Crystal & Space group & System & Theory & Energy of formation [eV] \\
\hline
barium strontium sulfide BaSr$_3$S$_4$ & #123 & neutral Vac$_{Sr}$ defect (site 2 of 2), 32-atom supercell, referenced to the pure elements & MACE-MPA-0+D3(BJ) (machine-learned potential) & 5.48 \\